Computed values

| Crystal | Symmetry | Case | Method | Remark | Result |
|---|---|---|---|---|---|
| Ru₂Al₃ | I4/mmm | off-center substitutional N at the Ru site | r2SCAN + defect scattering theory | not checked against measurements | Δρ_0,avg/c in the dilute limit 54.0 μΩ cm per at.%; dρ_0,a/dc (c → 0) 40.0 μΩ cm per at.%; Δρ_0,c per at.% in the dilute limit 81.9 μΩ cm per at.% |
| Al₃Li | Pm3̄m | interstitial Li | RPBE + defect scattering theory | not checked against measurements; a host atom left its site as it relaxed | Δρ_0/c in the dilute limit 2.20 μΩ cm per at.% |